r²SCAN+rVV10 gives the etch step (*O)(*Si)(*SiCl)SiCl + HCl(g) → (*Si)(*SiCl)SiCl2···*OH (HCl adding across the Si-O back bond; O inserted in one of its back bonds) on (2×1) Si(100) with one chlorine atom chemisorbed on each atom of the surface dimers (1.18 nm² cell) a Si-Cl distance at the transition state (a bond that the reaction forms) of 2.56 Å, a O-H distance at the transition state (a bond that the reaction forms) of 1.00 Å and a scissile Cl–H bond length in the transition structure of 2.14 Å.